PdCo2 [C2/m] by PBE → electronic DOS in a window of about ±0.2 eV centered on the Fermi energy 1.091 states/eV per atom, spin polarization ratio near the Fermi energy -74.32 %, highest spin magnetic moment among all atomic sites 1.825 μ_B
Ba3LaBi2 [Immm] by RPBE → electronic DOS in a window of about ±0.2 eV centered on the Fermi energy 0.995 states/eV per atom